First-principles data

Formula  Symmetry  System  Method  Remark  Result
V_O with 2 added F near the a-Al2O3/a-InGaZnO4 interface  -  a-InGaZnO4 side of interface 2, d = 1.6 Å  r2SCAN  one site in one model; includes a wider rearrangement of the stack; a lower structure may be missing; not checked against measurements  passivation energy with respect to molecular F2 for EF at midgap of amorphous InGaZnO4 (exothermic < 0) -5.41 eV; ΔE for passivation by 2 HF with H2 released, negative if exothermic, EF at mid-gap of a-InGaZnO4 0.22 eV
CH3NCH2 adsorbed on the Si-terminated C54 TiSi2(111) surface  -  -  optB88-vdW//rev-vdW-DF2  the same calculation in rev-vdW-DF2 missed its lab check on binding energies  harmonic Gibbs free energy of adsorption at 10 Pa and 200 °C -0.33 eV; harmonic Gibbs free energy of adsorption at 10 Pa and 300 °C -0.05 eV; harmonic Gibbs free energy of adsorption at 10 Pa and 400 °C 0.22 eV
reaction Ru(acac)(CO)* → Ru(acac)* + CO* on Ru(10-11)  -  acac: acetylacetonate  r²SCAN+rVV10//rev-vdW-DF2  this method puts whole depositions too far uphill; close to its periodic image, so may depend on the cell's size  energy of reaction with all species adsorbed separately 0.18 eV
cubic metallic rhodium  Fm-3m, #225  free-standing [111] nanowire (d = 0.8 nm), 24 atoms per unit cell, T = 300 K, transport along the wire axis  r2SCAN  not checked against measurements; magnetic here, unlike the bulk, perhaps spuriously; very sensitive to the Fermi level  ballistic-limit conductance (chemical potential shift Δμ = -0.2 eV) 5.63 G₀; ballistic-limit conductance (chemical potential shift Δμ = -0.1 eV) 5.71 G₀; ballistic-limit conductance (chemical potential shift Δμ = +0.1 eV) 3.76 G₀; ballistic-limit conductance (chemical potential shift Δμ = +0.2 eV) 5.04 G₀
InGaZnO4 in a low-density amorphous state at 5.24 g/cm³  -  O atom (bonded to 1 Ga and 2 Zn; 2.84 Å from the defect) at an O vacancy holding one H (charge -1; as H on metal; the missing O was bonded to 2 Ga and 1 Zn; nearest metals Ga at 2.0 Å, Ga at 2.2 Å, In at 2.6 Å, Zn at 2.6 Å and Ga at 3.3 Å)  LAK on r²SCAN geometries  such values missed their lab check; a learned potential made the glass; it may ionize in a larger cell; metals trap two of the electrons, and in HSE06 such forms are almost never as stable as charge +1  ¹⁷O quadrupole coupling constant (C_Q) 4.38 MHz
[Zr(C3H6NO2)(OH)3(H2O)] (solvent: water)  -  octahedral, singlet, ligand bound by 1 amine N and 1 carboxyl O; ligand, in any protonation state: L-alaninate  ωB97M-V/SMD//B3LYP-D4 with 12 explicit outer waters  -  total IAO charge on the outer water molecules -0.06 e
filled skutterudite Os4LaP12  Im-3, #204  cell and coordinates from the r²SCAN meta-GGA  PBEsol  -  ballistic conductance per unit area across the (001) plane 0.167 ×10¹⁵ S/m²; ballistic conductance per unit area across the (110) plane 0.173 ×10¹⁵ S/m²; ballistic conductance per unit area across the (111) plane 0.177 ×10¹⁵ S/m²
alpha-tin(II) oxide  -  Zn_i defect  DD-RSH-CAM + a hydrogenic model with r²SCAN's band mass  an unsure finite-size correction; a lower state may be missing; the host's gap may be too wide; this method missed its lab check  (+2/+1) thermodynamic transition level above the valence band edge 0.46 eV; (+2/+1) thermodynamic transition level below the conduction band edge 0.04 eV; (+1/0) thermodynamic transition level above the valence band edge 0.49 eV; (+1/0) thermodynamic transition level below the conduction band edge 0.01 eV